Computed values

We ran r2SCAN meta-GGA on the (230) surface of ZnBeGe2N4 [Pc] (remark: may be polar) and found that its surface energy per unit area is 2.12 J m-2. When ErBiCl$_6$(100) surface [Amm2] is calculated with r2SCAN+rVV10, the surface energy per unit area is 0.55 J m-2. When Ta$_6$O(13$\bar{1}$) surface [C2/m] is calculated with r2SCAN meta-GGA, the surface energy per unit area is 2.18 J m-2. When Nb$_3$Mo$_3$AlSn(11$\bar{2}$3) surface [R3] is calculated with r2SCAN meta-GGA, the surface energy per unit area is 2.48 J m-2. We ran r2SCAN meta-GGA on Ca$_5$Cu$_2$(11$\bar{1}$) surface [C2/c] and found that its surface energy per unit area is 0.62 J m-2. When Ba$_5$Bi$_2$O$_2$(110) surface [P4/mmm] is calculated with r2SCAN meta-GGA, the surface energy per unit area is 0.51 J m-2. When Y$_2$S(001) surface [P4/nmm] is calculated with r2SCAN meta-GGA, the surface energy per unit area is 0.66 J m-2. When the (0001) surface of ilmenite-type MgGeO3 [R-3] is calculated with r2SCAN+U, the surface energy per unit area is 1.14 J m-2. When Ti$_2$Ni$_2$In(112) surface [P4$_2$/mnm] (no spin) is calculated with r2SCAN meta-GGA, the surface energy per unit area is 1.94 J m-2. When Ta$_2$V$_3$Si(10$\bar{1}$1) surface [P6$_3$/mmc] is calculated with r2SCAN meta-GGA, the surface energy per unit area is 2.79 J m-2. When LaTaN$_3$(100) surface [P2$_1$/c] is calculated with r2SCAN meta-GGA (remark: perhaps lowered by a distortion), the surface energy per unit area is 1.37 J m-2. When Nb$_3$C(120) surface [Pmmn] is calculated with r2SCAN meta-GGA, the surface energy per unit area is 2.72 J m-2. We ran r2SCAN meta-GGA on SrAlGeF(01$\bar{1}$3) surface [P3m1] (remark: may be polar) and found that its surface energy per unit area is 0.81 J m-2. When the (21-31) surface of Sc6IrO12 [R-3] is calculated with r2SCAN meta-GGA, the surface energy per unit area is 1.20 J m-2. When SrNb$_8$O$_{14}$(101) surface [Pbam] is calculated with r2SCAN meta-GGA, the surface energy per unit area is 1.49 J m-2. When YAu(111) surface [Cmcm] is calculated with r2SCAN meta-GGA, the surface energy per unit area is 1.06 J m-2. We ran r2SCAN meta-GGA on the (101) surface of NbRhSb [Pnma] and found that its surface energy per unit area is 1.19 J m-2. When Ga$_2$SeS(10$\bar{1}$3) surface [P3m1] is calculated with r2SCAN+rVV10 (remark: perhaps lowered by a distortion), the surface energy per unit area is 0.37 J m-2. We ran r2SCAN meta-GGA on Y$_2$Si$_3$(001) surface [Imm2] and found that its surface energy per unit area is 1.06 J m-2. When L12 Ni$_3$Ge(110) surface [Pm$\bar{3}$m] is calculated with r2SCAN meta-GGA, the surface energy per unit area is 2.15 J m-2. We ran r2SCAN meta-GGA on Y$_4$GeSe$_3$(100) surface [I4/mmm] and found that its surface energy per unit area is 0.65 J m-2. We ran r2SCAN+rVV10 on the (201) surface of Ba2Al [C2/m] and found that its surface energy per unit area is 0.41 J m-2. Measurements on Bi (phase not stated) find a mean surface energy of 0.5 J/m² (513 K). We ran r2SCAN+rVV10 on rhombohedral Bi(01$\bar{1}$2) surface [R$\bar{3}$m] and found that its surface energy per unit area is 0.42 J m-2. When o-HfO$_2$(111) surface [Pca2$_1$] is calculated with r2SCAN meta-GGA, the surface energy per unit area is 1.46 J m-2. When the (310) surface of GaSb2Te [P4/mmm] is calculated with r2SCAN+rVV10, the surface energy per unit area is 0.46 J m-2. In experiments on Al2O3 (R-3c), the mean surface energy is 1 J/m² (from equilibrium with liquid nickel, sessile drop). When the (01-15) surface of α-Al2O3 [R-3c] is calculated with r2SCAN meta-GGA, the surface energy per unit area is 2.26 J m-2. When the (011) surface of CdSnGeAsP [P1] is calculated with r2SCAN meta-GGA, the surface energy per unit area is 0.50 J m-2. When AgZnGaTe$_3$(301) surface [C222$_1$] is calculated with r2SCAN meta-GGA, the surface energy per unit area is 0.33 J m-2. When Li$_4$MgAu(21$\bar{3}$0) surface [P6/mmm] is calculated with r2SCAN meta-GGA, the surface energy per unit area is 0.64 J m-2. We ran r2SCAN+rVV10 on CdGa$_4$Sb$_4$Se(10$\bar{1}$1) surface [R3m] and found that its surface energy per unit area is 0.76 J m-2. When the (11-2) surface of Ti2TaC [C2/m] is calculated with r2SCAN meta-GGA, the surface energy per unit area is 2.06 J m-2. When CuGa$_3$P$_2$Se$_2$(001) surface [P$\bar{4}$m2] is calculated with r2SCAN+rVV10 (remark: may be polar), the surface energy per unit area is 1.32 J m-2.